When a surface Ru atom (bonded to 6 Al and 4 Ru, and to Cl of the adsorbate; 0.1 Å above the adsorbate-free surface's top heavy atom) beside reacted HCl (split into Cl (on Al and Ru) and H (on Ru)) on bare RuAl(110) (coverage 1.00 per nm²) is calculated with PBEsol ΔSCF on r2SCAN+rVV10 geometries (remark: its lab check passed, but had no case like this; other products may be lower), the core-level Ru 3d5/2 binding-energy shift (relative to the substrate's own line) is 0.01 eV.